First-principles data

DFT (r2SCAN) gives an In atom (bonded to 5 O; 3.58 Å from the defect) at an O vacancy (charge +2; the missing O was bonded to 1 In, 1 Ga and 1 Zn; nearest metals Zn at 2.3 Å, In at 3.3 Å, Ga at 3.3 Å and In at 3.6 Å) in amorphous InGaZnO4 of low density (4.75 g/cm³) (remark: not checked against measurements; a learned potential made the glass; without the cell's charged background, about 0.2 eV higher per unit of positive charge; with the core hole its sign may differ) an initial-state In 1s binding-energy shift (relative to its element's mean in the defect-free film) of -0.61 eV and an initial-state In 1s binding-energy shift (relative to the same atom without the defect) of 0.21 eV.